First-principles data

Crystal, Theory, Remark, "log10 k_fwd (s⁻¹ per site, unit coverages) at 200 °C", "log10 k_fwd (s⁻¹ per site, unit coverages) at 300 °C", "log10 k_fwd (s⁻¹ per site, unit coverages) at 400 °C", log10 of the backward rate constant in site⁻¹ s⁻¹ at 300 °C and unit coverages
*CH3C(CH)C(CH2)CH3 + *O → *CH3C(C)C(CH2)CH3 + *OH on Ru(0001), harmonic transition-state theory on rev-vdW-DF2, this method missed its lab check on barriers, -1.0, 1.5, 3.3, 4.7